Computed values

formula, space group, case, method, computed Eg^dir [eV]
CdSeMoO₆, -, nanosheet, HSE06@PBE, 5.070
InCu7O4, C2/m, +0.75% biaxial strain in the (001) plane, DFT (PBEsol), 0.528
Al₄Bi₂AsSb, P4̄2m, -, HSE06@PBE, 0.922
KTaO2S, P4/mmm, at 15 GPa, DFT-LDA, 0.809
InAl₂Sb₃ (indium aluminum antimonide), P3m1, -, DFT-LDA, 0.514
titanium orthosilicate, F4̄3m, external pressure of 2 GPa, GW (G0W0@PBE), 7.197
Sn2WO5, C2/m, -, HSE06@PBE, 3.663
Li₂TaNbO₆ (lithium tantalum niobium oxide), Amm2, ε_biax = +1.5% in the (100) plane, HSE06@PBE, 5.501